Task: estimate the DFT (PBEsol) result for Ti2PdFeZn2In2 (space group P-4m2, #115).
Answer: lowest optical phonon at the zone centre (negative if imaginary) 24.51 cm⁻¹

Q: What does HSE06 hybrid DFT give for RhPt5 (space group Cmmm, #65)?
A: The lowest optical phonon at the zone centre (negative if imaginary) is 98.09 cm⁻¹.

Q: What does r2SCAN meta-GGA give for half-Heusler MnCoTe (+1.5% uniaxial strain along [111])?
A: The lowest optical phonon at the zone centre (negative if imaginary) is 180.2 cm⁻¹.

Task: estimate the SG4 result for KGeSb (space group R3m).
Answer: lowest optical phonon at the zone centre (negative if imaginary) 83.79 cm⁻¹

Q: What does HSE06 hybrid DFT give for In3GaP3As (space group Pm, #6) (at 4 GPa)?
A: The lowest optical phonon at the zone centre (negative if imaginary) is 55.56 cm⁻¹.

Task: estimate the DFT (PBEsol) result for Mg2La2Ag3AuGa2 (space group C2, #5).
Answer: lowest optical phonon at the zone centre (negative if imaginary) 26.31 cm⁻¹

Q: What does rVV10 give for Sn3S3Se2Te (space group P3m1, #156)?
A: The lowest optical phonon at the zone centre (negative if imaginary) is 18.14 cm⁻¹.

Q: What does PET-MAD-S 1.6 (machine-learned potential) give for Mo6IrAl (space group Pm-3, #200)?
A: The lowest optical phonon at the zone centre (negative if imaginary) is 109.6 cm⁻¹.

Q: What does DFT (PBEsol) give for Ca2PdIn (space group P4/mmm, #123)?
A: The lowest optical phonon at the zone centre (negative if imaginary) is 69.54 cm⁻¹.

Q: What does PET-OMat-S+D3(BJ) (machine-learned potential) give for BeZn2STe2 (space group P6_3mc, #186)?
A: The lowest optical phonon at the zone centre (negative if imaginary) is 26.03 cm⁻¹, the mean lattice thermal conductivity at 300 K is 7.878 W/(m K), the lattice thermal conductivity across the c axis at 300 K is 9.035 W/(m K), the lattice thermal conductivity along the c axis at 300 K is 5.565 W/(m K) and the mean lattice thermal conductivity at 300 K with a single isotope of each element is 8.208 W/(m K).

Q: What does r2SCAN meta-GGA give for BeZn4SSe4 (space group R3m, #160)?
A: The lowest optical phonon at the zone centre (negative if imaginary) is 41.24 cm⁻¹.

Task: estimate the DFT (PBEsol) result for LaZr3 (space group Pmm2, #25).
Answer: lowest optical phonon at the zone centre (negative if imaginary) 37.44 cm⁻¹